Simulation summary

Formula & Symmetry & System & Functional & Electron work function [eV] \\
\hline
TaNi2P2 (tantalum nickel phosphide) & - & (11-20)-oriented film, thickness: approx. 15 Å, indexing: ordered cell, substitution: Ru for outermost Ni & hybrid DFT (HSE06) & 4.66 \\
tetragonal intermetallic BaMgAg(100) & No. 139 & 7.1 Å thin film & DFT (LDA) & 2.95 \\